Computed values

O interstitial near the amorphous Al2O3/amorphous InGaZn4O7 interface, 7.0 Å into the amorphous InGaZn4O7 from interface 2, bonded to 1 In + 3 Zn at charge +2, bonded to 1 Ga + 2 In + 1 Zn at charge -2 by HISS (remark: one site in one model; a metastable level in HSE06; the glass itself may hold the carrier; the defect moves or rebonds away from this site; the same calculation in HSE06 missed its lab check) → trap energy E_T − E_V for the 0/-1 transition, with respect to the a-InGaZn4O7 valence band 2.41 eV
H interstitial near the amorphous HfO2/amorphous InGaZn4O7 interface, 1.1 Å into the amorphous HfO2 from interface 1, bonded to 1 O at charge +1, bonded to 1 Hf + 1 Zn at charge -1 by HISS (remark: one site in one model; one charge is only metastable; its depth differs with its charge; the same calculation in HSE06 missed its lab check) → trap energy E_T − E_V for the +1/-1 transition, with respect to the a-InGaZn4O7 valence band 3.82 eV